Simulation summary

With PBEsol, we obtain for F(O) in corundum-type gallium sesquioxide (charge +1) a radial distance R of the 2 nearest Ga atoms from F of 2.03 angstrom, a k_stretch(F–Ga) for the 2 nearest Ga atoms of 1.9 eV/Å², a distance from F to each of its 3rd to 4th closest Ga neighbors of 2.29 angstrom and a radial force constant per pair for the 3rd to 4th shortest F–Ga distances of -0.6 eV/Å².